DFT results

formula & space group & case & theory & remark & apparent carrier concentration from the magnitude of the mean Hall coefficient at 295 K [×10²² cm⁻³] & Hall mobility per nanometre of carrier mean free path (T = 295 K) [cm² V⁻¹ s⁻¹] \\
\hline
tetragonal Ba₅Pb₃ & I4/mcm, no. 140 & structure optimized with r2SCAN & r²SCAN+SOC + Boltzmann transport with a constant mean free path & the same calculation in r2SCAN missed its lab check; the structure isn't fully relaxed; so anisotropic that a polycrystal's value can lie far from the mean & 0.234 & 2.37 \\
orthorhombic NbIr & Pmma, no. 51 & crystal structure from r²SCAN, cell edges b, c, a in order of increasing length & PBEsol + Boltzmann transport with a constant mean free path & the same calculation in r2SCAN missed its lab check & 7.71 & 0.982 \\
rhombohedral Ti₅Al₂C₃ & R3̄m, no. 166 & structure optimized with r2SCAN & LAK + Boltzmann transport with a constant mean free path & the same calculation in r2SCAN missed its lab check; so anisotropic that a polycrystal's value can lie far from the mean & 4.45 & 0.746 \\
orthorhombic TaIr & Pmma, no. 51 & crystal structure from r²SCAN, cell edges b, c, a in order of increasing length & HSE06 + Boltzmann transport with a constant mean free path & the same calculation in r2SCAN missed its lab check & 31.0 & 0.222 \\